Computed values

bare Ir(100) following oxygen adsorption, 13.6 × 10¹⁴ cm⁻² O added, lateral cell area of 1.18 nm²; r²SCAN+rVV10 (remark: from a provisional projection); mean ICOHP for O-Ir pairs where the added O binds to 2 Ir -4.62 eV; mean BO(O–Ir) by ICOBI, added O bonded to 2 Ir 0.60